First-principles data

formula  symmetry  system  functional  E_vac − EF [eV]
intermetallic NiCu2Zn5  I4/mmm  (001) facet, terminated by half a plane of Zn, with NiZn beneath  r2SCAN meta-GGA  4.20
scandium titanium nitride ScTi4N5  Immm  (001) facet, terminated by half a plane of ScN, with TiN beneath  r2SCAN meta-GGA  1.98
calcium bismuth oxide Ca5Bi3O  I4/mcm  (101) facet, terminated by half a plane of Ca, with Bi beneath  r2SCAN+rVV10  2.75
C15 ScIr2  Fd-3m  (100) facet, Sc-terminated, with 2 Ir beneath  r2SCAN meta-GGA  3.77
G-phase Nb6Ni16Si7  -  (110) facet, terminated by 2 Ni, with 2 Nb beneath  r2SCAN meta-GGA  4.49
tin molybdenum oxide SnMoO4  I4_1md  (101) facet, terminated by half a plane of O, with Sn beneath  r2SCAN meta-GGA  4.35
Ho2SbO2  I4/mmm  (001) facet, terminated by half a plane of Sb, with Ho beneath  r2SCAN meta-GGA  5.61
B2 ZrPt  -  (100) facet, terminated by half a plane of Pt, with Zr beneath  r2SCAN meta-GGA  4.55
CaIr2B2  Fddd  (001) surface, ending in Ir over CaB2  r2SCAN meta-GGA  3.51
bismuth indium sulfide BiInS2  R-3m  (0001) facet, terminated by half a plane of S, with In beneath  r2SCAN+rVV10  5.09
Si2BAs  I-42d  (001) facet, terminated by half a plane of BAs, with 2 Si beneath  r2SCAN meta-GGA  4.85
strontium aluminum germanide Sr3Al2Ge4  C2/m  (20-1) facet, Ge-terminated, with Sr beneath  r2SCAN meta-GGA  2.99
Zr3Co2CuAl3  P-62m  (11-20) surface, ending in 2 Zr over Al  r2SCAN meta-GGA  3.81
protactinium antimonide Pa3Sb4  I-43d  (100) facet, terminated by 2 Sb, with 2 Pa beneath  r2SCAN+rVV10  4.18
intermetallic Sc6MgIn  P4/mmm  (001) facet, terminated by 2 Sc, with ScMg beneath  r2SCAN meta-GGA  3.31
intermetallic TiNb4  Fmmm  (001) facet, Ti-terminated, with Nb beneath  r2SCAN meta-GGA  4.22